DFT results

When InGaAsSb [#160] (+2% biaxial strain parallel to (0001)) is calculated with PBE, the atomic volume is 31.3 A^3/atom.